DFT results

| crystal | space group | method | result |
|---|---|---|---|
| SrLaCuGaO5 | Cm, monoclinic | r²SCAN+U | EFG V_zz (Sr) -4.40 ×10²¹ V/m²; η of the EFG at Sr 0.67; modulus of the strontium nuclear quadrupole coupling e²Qq/h 32.5 MHz; highest Sr NQR frequency 5.21 MHz; EFG V_zz (La) -11.1 ×10²¹ V/m²; η of the EFG at La 0.32 |
| Sc10Sb3Te3 | P-62m | r2SCAN | EFG V_zz (Sb) 4.54 ×10²¹ V/m²; η of the EFG at Sb 0.22; modulus of the antimony nuclear quadrupole coupling e²Qq/h 59.7 MHz; highest Sb NQR frequency 17.7 MHz; EFG V_zz (Te) 1.62 ×10²¹ V/m²; η of the EFG at Te 0.55 |